Q: What does r2SCAN+rVV10 give for Br2HgNa2O (Cmcm)?
A: The conduction-band effective mass is 0.57 m0.

Task: estimate the r²SCAN result for H2LaMgP (P4mm).
Answer: conduction-band effective mass 0.61 m0